Simulation summary

compound	case	theory	remark	result
Cu2O(100) with 5.6 bridging OH per nm² (a model of copper's native oxide)	bis(ethylcyclopentadienyl)ruthenium adsorbed on a full inhibitor layer of acetylacetone (enol) (bound by Hacac + OH* → C5H7O2* + H2O; 2.8 per nm²), 1.43 nm² cell	transition-state theory on HSE06-D3(BJ)//r2SCAN+rVV10	not checked against measurements; with estimated vibrations	lg(k_des/s⁻¹), molecular desorption, T = 150 °C 11.3; lg(k_des/s⁻¹), molecular desorption, T = 250 °C 12.7
amorphous Ta2O5 with 4.7 OH/nm²	MoO2Cl2 adsorbed on a full inhibitor layer of butanethiol (bound by BuSH + OH* → C4H9S* + H2O; 3.1 per nm²), surface cell area 1.27 nm²	transition-state theory on rev-vdW-DF2//r2SCAN+rVV10	not checked against measurements; one patch of a glass that a learned potential made; the slab has a lower form; with estimated vibrations	lg(k_des/s⁻¹), molecular desorption, T = 250 °C 11.8
amorphous SiO2 with 4.1 OH/nm²	pentakis(dimethylamido)tantalum adsorbed on a full inhibitor layer of (dimethylamino)trimethylsilane (bound by SiMe3(NMe2) + H* → SiC3H9* + C2H7N; 2.8 per nm²), less one molecule per cell,, surface cell area 1.45 nm²	transition-state theory on r2SCAN+rVV10	not checked against measurements; one patch of a glass that a learned potential made; the slab has a lower form; with estimated vibrations	lg(k_des/s⁻¹), molecular desorption, T = 150 °C 12.6
clean (0001) facet of Ru	tetrakis(tert-butoxo)hafnium adsorbed on a full inhibitor layer of butanethiol (bound by BuSH → C4H9S* + ½ H2; 5.7 per nm²), less one molecule per cell,, surface cell area 1.57 nm²	transition-state theory on optB88-vdW//r2SCAN+rVV10	not checked against measurements; with estimated vibrations	lg(k_des/s⁻¹), molecular desorption, T = 150 °C 8.6; lg(k_des/s⁻¹), molecular desorption, T = 250 °C 10.9; lg(k_des/s⁻¹), molecular desorption, T = 350 °C 12.5
bare Mo(110)	MoO2Cl2 adsorbed on a full inhibitor layer of 1-hexyne (bound by BuCCH → C6H9* + ½ H2; 5.9 per nm²), less one molecule per cell,, 1.54 nm² cell	transition-state theory on rev-vdW-DF2//r2SCAN+rVV10	not checked against measurements; it binds more strongly between the inhibitors; with estimated vibrations	lg(k_des/s⁻¹), molecular desorption, T = 250 °C 12.9
amorphous Al2O3 with 7.2 OH per nm²	MoO2Cl2 adsorbed on a full inhibitor layer of isopropanol (bound by iPrOH + OH* → C3H7O* + H2O; 3.6 per nm²), 1.11 nm² cell	transition-state theory on optB88-vdW//r2SCAN+rVV10	not checked against measurements; one patch of a glass that a learned potential made; the slab has a lower form; with estimated vibrations	lg(k_des/s⁻¹), molecular desorption, T = 250 °C 13.0
amorphous Si3N4 with 4.3 NH2 and 4.3 NH per 100 Å² of surface	Mo(CO)6 adsorbed on a full inhibitor layer of pivalic acid (bound by tBuCOOH + NH2* → C5H9O2* + NH3; 3.4 per nm²), surface cell area 1.16 nm²	transition-state theory on optB88-vdW//r2SCAN+rVV10	not checked against measurements; one patch of a glass that a learned potential made; the slab has a lower form; with estimated vibrations	lg(k_des/s⁻¹), molecular desorption, T = 150 °C 11.8; lg(k_des/s⁻¹), molecular desorption, T = 250 °C 12.7
bare Cu(111)	methoxo(methyl)bis(methylcyclopentadienyl)hafnium adsorbed on a full inhibitor layer of ethanol (bound by EtOH → C2H5O* + ½ H2; 4.7 per nm²), 1.48 nm² cell	transition-state theory on optB88-vdW//r2SCAN+rVV10	not checked against measurements; with estimated vibrations	lg(k_des/s⁻¹), molecular desorption, T = 150 °C 10.0; lg(k_des/s⁻¹), molecular desorption, T = 250 °C 11.7; lg(k_des/s⁻¹), molecular desorption, T = 350 °C 12.8
TiN(100) (clean surface)	bis(cyclopentadienyl)dihydridomolybdenum adsorbed on a full inhibitor layer of butanethiol (bound by BuSH → C4H9S* + ½ H2; 5.6 per nm²), surface cell area 1.78 nm²	transition-state theory on optB88-vdW//r2SCAN+rVV10	not checked against measurements; the reference layer relaxed to a lower form; with estimated vibrations	lg(k_des/s⁻¹), molecular desorption, T = 150 °C 12.0; lg(k_des/s⁻¹), molecular desorption, T = 250 °C 13.0
clean (110) facet of W	tetrakis(dimethylamido)hafnium adsorbed on a full inhibitor layer of diethyl sulfide (bound by Et2S → C2H5S* + C2H5*; 2.7 per nm²), surface cell area 1.48 nm²	transition-state theory on rev-vdW-DF2//r2SCAN+rVV10	not checked against measurements; with estimated vibrations	lg(k_des/s⁻¹), molecular desorption, T = 150 °C 12.9
amorphous HfO2 with 6.7 OH/nm²	full inhibitor layer of diethyl disulfide (bound by Et2S2 → Et2S2*), 1.19 nm² surface unit cell, packing density 0.8 molecules/nm²	transition-state theory on rev-vdW-DF2//r2SCAN+rVV10	r2SCAN+rVV10 missed its lab check on layers' densities and losses; one more molecule would fit; one patch of a glass that a learned potential made; this layer may not form	lg(k_des/s⁻¹), molecular desorption, T = 150 °C 5.6; lg(k_des/s⁻¹), molecular desorption, T = 250 °C 7.9; lg(k_des/s⁻¹), molecular desorption, T = 350 °C 9.4; lg(k_des/s⁻¹), molecular desorption, T = 450 °C 10.4
H/Si(100)-(2×1) at one H per dimer atom	tricarbonyl(1,3-cyclohexadiene)ruthenium adsorbed, surface cell area 1.18 nm²	transition-state theory on optB88-vdW//r2SCAN+rVV10	not checked against measurements	lg(k_des/s⁻¹), molecular desorption, T = 150 °C 11.2; lg(k_des/s⁻¹), molecular desorption, T = 250 °C 12.5
clean (0001) facet of Co	bis(ethylcyclopentadienyl)ruthenium adsorbed on a full inhibitor layer of acetic acid (bound by AcOH → C2H3O2* + ½ H2; 6.8 per nm²), less one molecule per cell,, surface cell area 1.47 nm²	transition-state theory on rev-vdW-DF2//r2SCAN+rVV10	not checked against measurements; with estimated vibrations	lg(k_des/s⁻¹), molecular desorption, T = 150 °C 9.4; lg(k_des/s⁻¹), molecular desorption, T = 250 °C 11.1; lg(k_des/s⁻¹), molecular desorption, T = 350 °C 12.3
amorphous TiO2 with 4.1 OH/nm²	tricarbonyl(trimethylenemethane)ruthenium adsorbed on a full inhibitor layer of ethanol (bound by EtOH + OH* → C2H5O* + H2O; 4.1 per nm²), less one molecule per cell,, surface cell area 1.46 nm²	transition-state theory on rev-vdW-DF2//r2SCAN+rVV10	not checked against measurements; one patch of a glass that a learned potential made; with estimated vibrations	lg(k_des/s⁻¹), molecular desorption, T = 150 °C 12.7